Simulation summary

SCAN0 gives In4PAsBiSb (Pm) (remark: doubtful: it includes the strain energy of another functional's geometry) an energy of mixing from In4PAsSb2 and In4PAsBi2 in the Amm2 structure of 4.900 meV/atom.